r²SCAN+rVV10 predicts that C₆H₄Br₂ (space group P2₁/c, monoclinic) has a vib. free energy (50 K) of 182 meV atom⁻¹, a vib. free energy (100 K) of 180 meV atom⁻¹, a vib. free energy (200 K) of 170 meV atom⁻¹, a vib. free energy (298 K) of 157 meV atom⁻¹, a vib. free energy (600 K) of 94 meV atom⁻¹ and a vib. free energy (1000 K) of -29 meV atom⁻¹.
r²SCAN+rVV10 predicts that ordered BaTe₀.₅S₀.₅ (space group R3̄m, rhombohedral) (absolute temperature 600 K) has a κ_L along a in a single 100 nm grain of 1.3 W/m-K, an intragrain lattice thermal conductivity along b for a grain size of 100 nm of 1.3 W/m-K and a lattice thermal conductivity along the c axis within a single 100 nm grain of 1.5 W/m-K.